Computed values

Crystal & System & Method & Remark & Initial-state Zn 1s binding energy relative to the average for zinc in the defect-free film [eV] & Initial-state chemical shift of the Zn 1s XPS binding energy from the same atom's defect-free value [eV] \\
\hline
amorphous gallium zinc oxide with an atomic Ga:Zn ratio of 1:1 & Zn atom (bonded to 4 O; 3.80 Å from the defect) at an O vacancy (charge 0; the missing O was bonded to 2 Ga and 2 Zn; nearest metals Zn at 1.7 Å, Ga at 1.8 Å, Ga at 1.8 Å, Zn at 2.6 Å and Zn at 3.1 Å) & DFT (r2SCAN) & not checked against measurements; a learned potential made the glass; with the core hole its sign may differ & -0.82 & -0.08 \\
non-crystalline InGaZnO$_4$ & Zn atom (bonded to 4 O; 3.40 Å from the defect) at interstitial H (charge +1; as a hydroxyl; nearest metals Ga at 2.3 Å, Zn at 2.6 Å, In at 2.8 Å, In at 2.9 Å and In at 3.0 Å) & DFT (r2SCAN) & not checked against measurements; a learned potential made the glass; includes a lasting rearrangement of the glass; without the cell's charged background, about 0.2 eV higher per unit of positive charge; with the core hole its sign may differ & 0.05 & -0.18 \\
a-In–Ga–Zn–O with cation ratio In:Ga:Zn = 2:1:3 & Zn atom (neighbours O at 1.92, 2.01 and 2.13 Å; H at 1.59 Å; nearest metal Zn at 2.86 Å; 1.59 Å from the defect) at interstitial H (charge -1; as H on metal; nearest metals Zn at 1.6 Å, Zn at 1.7 Å, In at 2.9 Å, In at 3.1 Å and Zn at 3.3 Å) & DFT (r2SCAN) & not checked against measurements; a learned potential made the glass; usually not the lowest form at this charge; without the cell's charged background, about 0.2 eV higher per unit of positive charge; with the core hole its sign may differ & 0.68 & -0.57 \\
a-In–Ga–Zn–O with cation ratio In:Ga:Zn = 1:1:4 & Zn atom (bonded to 4 O; 3.14 Å from the defect) at interstitial H (charge +1; as a hydroxyl; nearest metals Zn at 2.3 Å, Ga at 2.5 Å, Zn at 2.5 Å, In at 2.6 Å and Zn at 2.9 Å) & DFT (r2SCAN) & not checked against measurements; a learned potential made the glass; includes a lasting rearrangement of the glass; without the cell's charged background, about 0.2 eV higher per unit of positive charge; with the core hole its sign may differ & -0.27 & 0.25 \\
a-In–Ga–Zn–O with cation ratio In:Ga:Zn = 4:2:3 & Zn atom (bonded to 4 O; 3.08 Å from the defect) at an O vacancy holding one H (charge -1; as H on metal; the missing O was bonded to 1 In, 1 Ga and 1 Zn; nearest metals Ga at 1.4 Å, In at 1.8 Å, Zn at 2.2 Å, In at 3.2 Å and Zn at 3.3 Å) & DFT (r2SCAN) & not checked against measurements; a learned potential made the glass; it may ionize in a larger cell; metals trap two of the electrons, and in HSE06 such forms are almost never as stable as charge +1; without the cell's charged background, about 0.2 eV higher per unit of positive charge; with the core hole its sign may differ & 0.41 & 0.05 \\
a-In–Ga–Zn–O with cation ratio In:Ga:Zn = 3:1:2 & Zn atom (bonded to 5 O; 2.51 Å from the defect) at interstitial H (charge -1; as a hydroxyl; nearest metals Zn at 2.4 Å, Zn at 2.4 Å, Zn at 2.5 Å, In at 2.8 Å and In at 2.9 Å) & DFT (r2SCAN) & not checked against measurements; a learned potential made the glass; metals trap two of the electrons, and in HSE06 such forms are almost never as stable as charge +1; without the cell's charged background, about 0.2 eV higher per unit of positive charge; with the core hole its sign may differ & -0.66 & -0.22 \\
a-In–Ga–Zn–O with cation ratio In:Ga:Zn = 1:3:6 & Zn atom (bonded to 4 O; 3.46 Å from the defect) at an O vacancy holding two H (charge 0; as two H on metals; the missing O was bonded to 1 In, 1 Ga and 1 Zn; nearest metals Ga at 2.2 Å, Zn at 2.2 Å, In at 2.3 Å, Zn at 3.3 Å and Zn at 3.5 Å) & DFT (r2SCAN) & not checked against measurements; a learned potential made the glass; with the core hole its sign may differ & 0.11 & 0.07 \\
amorphous In-Zn oxide (In:Zn = 1:3) & Zn atom (bonded to 4 O; 3.12 Å from the defect) at interstitial H (charge +1; as a hydroxyl; nearest metals Zn at 2.3 Å, Zn at 2.4 Å, Zn at 2.4 Å, Zn at 2.6 Å and Zn at 2.6 Å) & DFT (r2SCAN) & not checked against measurements; a learned potential made the glass; without the cell's charged background, about 0.2 eV higher per unit of positive charge; with the core hole its sign may differ & -0.02 & 0.06 \\